Calculated properties

We ran DFT (r2SCAN) on Nb3O14Sr4Ta in Amm2 and found that its atomic volume is 14.0 A^3/atom.
We ran hybrid DFT (HSE06) on the neutral Hf_Sn defect (site 1 of 2) in GeHfO8Sn2 in Cm (36-atom simulation cell) and found that its calculated largest gap near E_F is 4.498 eV and its calculated E_LUMO − E_HOMO is 4.498 eV.
When the MoN2V (11-20) surface in P-6m2 (film thickness 8.4 Å) is calculated with HSE12s, the DOS within ~0.2 eV of E_F is 0.211 states/eV per atom.
When Fe3MnNi2 in C2/m is calculated with DFT-PBEsol (remark: doubtful), the lattice parameter a is 6.942 angstrom, the unit cell dimension b is 7.091 angstrom, the length of lattice vector c is 5.473 angstrom, the density is 8.833 g/cc, the average nearest-neighbour interatomic distance is 2.441 angstrom and the ∠(a, c) of the conventional cell is 108.5 deg.
We ran r2SCAN+rVV10 on the MnRh3Sc2 (100) surface in Cmmm (film thickness 6.5 Å) and found that its workfunction is 4.29 eV.
We ran DFT-PBEsol on the Ni_Ge defect in Bi2Ge3O9 in P63/m (1 of 6 replaced) and found that its substitution energy is 4.90 eV.
When the neutral Se_Te defect (site 1 of 4) in Mo2Se2Te4V in P3m1 (36-atom simulation cell) is calculated with PBEsol+DMFT, the maximum long-time d-shell magnetic moment in the paramagnetic phase is 0.728 Bohr magnetons and the largest instantaneous d-shell magnetic moment is 1.913 Bohr magnetons.
When the AgPd2Sc2 (100) surface in P4/mbm (film thickness 3.7 Å) is calculated with r2SCAN+SOC (remark: doubtful: it includes the strain energy of another functional's geometry), the surface energy per unit area is 1.52 J/m^2.